First-principles data

GGA-PBE run on AuI6InRb2 (Fm-3m) finished: volume = 42.3 Å³ per atom
HSE06@PBE run on rutile tin(IV) oxide (P42/mnm), (001) plane strained biaxially by +3.6% finished: theoretical band gap = 2.39 eV [measured: unstrained SnO2 (rutile, P42/mnm): band gap = 3.7 eV (0 K)]
GGA-PBEsol run on CaMg2Sb2 (P-3m1) finished: mean electron effective mass = 0.29 electron masses
PET-OMat-S (machine-learned potential) run on HfN2W (P-3m1) finished: formation energy = -0.80 eV per atom
r²SCAN run on Hg2ZnTe3 (C2), +1% biaxial strain in the (100) plane finished: volume = 31.3 Å³ per atom
GGA-PBEsol run on NiSi4Ti (P4/mmm) (remark: without LO-TO splitting) finished: highest zone-center phonon frequency = 395 cm⁻¹
GGA-PBEsol run on SrMnSbF (P4/nmm), -3% uniaxial strain along [001] finished: volume = 20.5 Å³ per atom
HSE06@PBE run on Cl2HNaZn (Pmmm), under 20 GPa pressure finished: theoretical band gap = 3.38 eV